Computed values

OH-terminated amorphous SiO2 (4.1 OH nm⁻²), reaction O-H* + HfCpCl3 → O-HfCl3* + CpH (HfCpCl3 = trichloro(cyclopentadienyl)hafnium), slab cell with a surface area of 1.45 nm²
functional: r²SCAN+rVV10
remark: this method missed its lab check on barriers; one patch of a glass that a learned potential made; the adsorbed and transition states count from slightly different forms of the surface; the reference surface relaxed to a lower form; the slab has a lower form
activation energy from the adsorbed state: 1.11 eV

2×1 reconstruction of the clean Si(001) surface, reaction Si2H6(g) → Si2H5* + H* (dissociative adsorption) at neighbouring atoms of two dimers in one row (bare Ge and bare Ge), lateral cell area of 2.36 nm²
functional: rev-vdW-DF2//r²SCAN+rVV10
remark: r2SCAN+rVV10 missed its lab check on barriers; a state with two lone dangling bonds may have a lower, spin-polarized form
activation barrier relative to the adsorbed state: 0.55 eV
relative energy of the transition state (zero = separated reactants): -0.02 eV
activation energy of the reverse reaction: 1.27 eV
maximum uphill energy along the reaction pathway, from any state to any later one: 0.55 eV

bare cobalt(0001), reaction Mo(C6H6)2 → C12H11Mo* + H* (by C-H scission), slab cell with a surface area of 0.84 nm²
functional: rev-vdW-DF2//r²SCAN+rVV10
remark: r2SCAN+rVV10 missed its lab check on barriers; a higher saddle may lie on the way; crowded by its periodic images; the adsorbed molecule has a nearly broken bond
activation energy from the adsorbed state: 0.91 eV

bare TiN(100) surface, reaction imidazole → C3H3N2* + H* (by C-H scission, with the H going to the surface's N), slab cell with a surface area of 1.16 nm²
functional: optB88-vdW//r²SCAN+rVV10
remark: r2SCAN+rVV10 missed its lab check on barriers; its electronic state is in doubt
activation energy from the adsorbed state: 1.20 eV
ΔE_TS (vs. separated reactants): 0.09 eV